First-principles data

Q: What does MVS give for MgGe3O4 in I4mm (remark: doubtful)?
A: The hole mass (harmonic mean over directions) is 1.514 m_e.

Q: What does SevenNet-l3i5 (machine-learned potential) give for SrCaTi2N4 in P4mm (remark: without LO-TO splitting)?
A: The highest zone-center phonon frequency is 798 cm⁻¹.

Q: What does AM05 give for Ba2SbBr in P4/mmm?
A: The volume is 40.6 Å³ per atom.

Q: What does hybrid DFT (HSE06) give for ScSbV2O8 in P2?
A: The lowest optical phonon at the zone centre (negative if imaginary) is 24.06 cm⁻¹.

Task: estimate the DFT (r2SCAN) result for BaSr3Zn2 in P4mm (+2% strain along the [001] axis, no transverse cell relaxation) (remark: without LO-TO splitting).
Answer: highest zone-center phonon frequency 110 cm⁻¹

Q: What does DFT (r2SCAN) give for Ga2Al2AsSb3 in P3m1 (+1% biaxial strain in the (11-20) plane)?
A: The lattice constant a is 4.287 Å, the lattice constant c is 14.21 Å, the density is 4.687 g/cm³, the mean distance to the nearest neighbour is 2.596 Å, the shortest distance from Al to its first shell of neighbours is 2.643 Å and the longest distance from Al to its first shell of neighbours is 2.697 Å.

Q: What does DFT (PBEsol) give for MgY3O in Pm-3m (using the MgSc3O cell parameters) (remark: without LO-TO splitting)?
A: The highest zone-center phonon frequency is 567 cm⁻¹.

Q: What does DFT-LDA give for NiNbAl2 in P4/mmm?
A: The density of states within about 0.2 eV of the Fermi level is 0.542 states/eV per atom and the mean Fermi velocity is 4.125 10⁵ m/s.